## non-crystalline InGaZnO4, O atom (bonded to 1 In, 1 Ga and 2 Zn; 3.62 Å from the defect) at an O vacancy (charge +2; the missing O was bonded to 1 In, 1 Ga and 1 Zn; nearest metals Zn at 2.3 Å, In at 2.6 Å, Ga at 2.7 Å, Zn at 3.2 Å and In at 3.4 Å)
DFT-r2SCAN results
remark: such values missed their lab check; a learned potential made the glass
¹⁷O C_Q: 3.02 MHz
ηQ: 0.89